Computed values

Ce1 Os2 (space group Fd-3m) by DFT (r2SCAN) => density 15.81 g/cm³, energy above competing phases 14 meV/atom, cohesive energy 6.96 eV/atom, states at Fermi level 0.90 per eV per atom
Cu2 N4 Si1 Sn3 (space group P21) by r2SCAN+rVV10 => density 5.25 g/cm³, energy above competing phases 129 meV/atom, cohesive energy 4.47 eV/atom, states at Fermi level 0.19 per eV per atom
Mn1 O6 Si2 Sr1 (space group I4/m) by r2SCAN+U => density 3.52 g/cm³
N4 Ti2 Zn3 (space group Pmc21) by DFT (r2SCAN) => density 5.20 g/cm³, energy above competing phases 39 meV/atom, cohesive energy 4.57 eV/atom, states at Fermi level 0.04 per eV per atom
Ba3CS (space group P-1) by DFT (r2SCAN) => density 3.82 g/cm³, energy above competing phases 27 meV/atom, cohesive energy 4.33 eV/atom, states at Fermi level 0.27 per eV per atom
ScSn2Bi3 (space group P4/nmm) by r2SCAN+rVV10 => density 8.73 g/cm³, energy above competing phases 154 meV/atom, cohesive energy 3.26 eV/atom, states at Fermi level 0.57 per eV per atom
NiInC (space group P3) by DFT (r2SCAN) => density 7.28 g/cm³, energy above competing phases 93 meV/atom, cohesive energy 4.94 eV/atom, states at Fermi level 0.31 per eV per atom
As4 Ba3 Cu1 La1 (space group P4/mmm) by DFT (r2SCAN) => density 5.16 g/cm³, energy above competing phases 252 meV/atom, cohesive energy 3.86 eV/atom, states at Fermi level 0.09 per eV per atom
Al2 Hf1 S5 (space group R3m) by r2SCAN+rVV10 => density 3.93 g/cm³, energy above competing phases 24 meV/atom, cohesive energy 5.14 eV/atom
N4 Na1 Ti2 V1 (space group R-3m) by DFT (PBEsol) => density 4.74 g/cm³, energy above competing phases 57 meV/atom, states at Fermi level 0.17 per eV per atom
Cr1 Cu1 F6 Sr1 (space group I4/mmm) by r2SCAN+U => density 4.04 g/cm³, energy above competing phases 172 meV/atom, states at Fermi level 0.18 per eV per atom
Se5 Zr3 (space group P-1), no spin by r2SCAN+rVV10 => density 5.76 g/cm³, cohesive energy 5.53 eV/atom, states at Fermi level 0.291 per eV per atom
potassium trichloridocuprate(II) (space group Cmcm) by r2SCAN+U => density 2.94 g/cm³, energy above competing phases 20 meV/atom [expt.: KCuCl3 (monoclinic, P21/c): density = 2.86 g/cm³]
B1 Ge1 Mn1 O5 (space group P-1) by r2SCAN+U => density 4.94 g/cm³, energy above competing phases 24 meV/atom
Al6 Ge1 (space group P-4m2) by DFT (r2SCAN) => density 3.28 g/cm³, energy above competing phases 18 meV/atom, cohesive energy 3.61 eV/atom, states at Fermi level 0.33 per eV per atom
Bi2 Sb1 Te6 Y1 (space group C2/m) by r2SCAN+rVV10 => density 6.57 g/cm³, energy above competing phases 41 meV/atom, cohesive energy 3.27 eV/atom